Calculated properties

Formula  Space group  Case  Theory  Result
In4GaAs5  Imm2  -3% uniaxial strain along [100], other dimensions held  GGA-PBEsol  strain energy per atom 8.042 meV per atom; uniaxial normal stress (compression negative) -3.253 GPa
aluminum indium nitride AlInN2  P-4m2  +2% uniaxial strain along [100]  PET-OMat-S (machine-learned potential)  volume 13.2 Å³/atom